Calculated properties

Crystal, Case, Theory, Remark, Result
Ge2Si≡Si• center near the interface of HfO2/SiO2 with Si0.75Ge0.25(001) coherently strained to Si, "0.6 Å into the Si0.75Ge0.25 from interface 4, the lower (001) face of Si0.75Ge0.25 against SiO2, total charge 0, reaction: Si-H + NH3 → Si-NH2 + H2", RPBE, "one path at one site in one model; the bonds that change differ from those named; an end point may not be fully relaxed; more than one step, with one saddle converged; not checked against measurements", energy of the transition state relative to the neutral passivated site alone and NH3 in the gas 2.14 eV
gaseous MoH2⁻, "sextet, anion of: molybdenum dihydride", ωB97X-D3(BJ), -, zero-point energy 0.193 eV
amorphous SiO2 with 4.1 OH/nm², "reaction O-H* + MoF6 → O-MoF5* + HF at a full inhibitor layer of bis(dimethylamino)dimethylsilane (bound by SiMe2(NMe2)2 + H* → SiC4H12N* + C2H7N; 2.1 per nm²), less one molecule per cell,, 1.45 nm² cell", r²SCAN+rVV10, one patch of a glass that a learned potential made; the reference layer relaxed to a lower form; the slab has a lower form, reacting H-F distance at the transition state 1.06 Å; reacting Mo-O distance at the transition state 2.07 Å; reacting O-H distance at the transition state 1.29 Å; reacting Mo-F distance at the transition state 2.24 Å
amorphous In-Ga-Zn oxide (In:Ga:Zn = 4:1:1), "H atom (neighbours In at 1.82 Å (which has 4 O), In at 2.10 Å (5 O); nearest O at 2.67 and 2.69 Å) at an O vacancy holding two H (charge 0; as two H on metals; the missing O was bonded to 3 In and 1 Zn; nearest metals In at 2.1 Å, In at 2.1 Å, In at 2.1 Å, In at 3.3 Å and In at 3.8 Å)", HSE06 on r²SCAN geometries, "such values missed their lab check, which had only other elements; a learned potential made the glass; includes a lasting rearrangement of the glass", quadrupole coupling C_Q of ²H 0.041 MHz; field-gradient asymmetry η 0.59
clean W(110) surface, "surface W atom (bonded to H and 10 W, and to C of the adsorbate; level with the adsorbate-free surface's top heavy atom; one of 3 alike) beside intact adsorbed (2,4-dimethylpentadienyl)(ethylcyclopentadienyl)ruthenium, coverage 0.88 per nm²", r²SCAN ΔSCF on r²SCAN+rVV10 geometries, "its lab check passed, but had no case like this; partly dissociated, with a bond stretched by over 18%", "core-level W 4f7/2 binding energy (from the Fermi level, calibrated to one measured line) 31.23 eV; core-level W 4f7/2 binding-energy shift (relative to the substrate's own line) -0.16 eV; initial-state part of the W 4f7/2 shift (relative to the substrate's own line) -0.03 eV; final-state (screening) part of the W 4f7/2 shift (relative to the substrate's own line) -0.13 eV"
Co_2 on clean β-Si3N4(0001), "lowest form found, unreacted with the surface", HSE06+D3(BJ)//r²SCAN+rVV10, "the same calculation in r2SCAN+rVV10 missed its lab check; the surface is metastable, as it has a lower form", binding energy per atom against isolated adatoms (positive if bound) -0.28 eV; energy to detach one atom as an isolated adatom -0.55 eV; binding energy per atom against free atoms (positive if bound) 3.73 eV
a-InGaZnO (In:Ga:Zn = 1:3:6), "O atom (bonded to 2 Ga and 1 Zn at 1.84 to 1.94 Å), defect-free, quenched sample 3", HSE06 on r²SCAN geometries, such values missed their lab check; a learned potential made the glass, quadrupole coupling C_Q of ¹⁷O 5.79 MHz
cubic boron arsenide, "nitrogen replacing arsenic, neutral", r²SCAN + T-matrix and Boltzmann transport, this method missed its lab check, threshold defect concentration (lowering the lattice thermal conductivity at 300 K by 10%) 7.6e+17 cm⁻³; threshold defect concentration (lowering the lattice thermal conductivity at 300 K by 50%) 8.6e+18 cm⁻³